crystal  symmetry  method  ΔH_f [eV per atom]
CaMg5N4  C2  DFT-LDA  -0.86